r²SCAN+rVV10 gives Na2Cd3Br8 in C2/m (at 300 K) a 50% quantile of the κL-weighted phonon frequency distribution of 22 cm^-1 and a 90% quantile of the κL-weighted phonon frequency distribution of 69 cm^-1. r2SCAN gives hexagonal Mg2Ni a plasma frequency of 4.1 eV, a root mean square electron velocity on the Fermi surface of 0.49 ×10⁶ m/s, a ħω_ln of 15 meV, an Allen–Dynes root-mean-square phonon frequency ω2 of 20 meV, a λ⟨ω²⟩ of 110 meV² and an energy below which phonons contribute 50% of the EPC constant λ of 15 meV.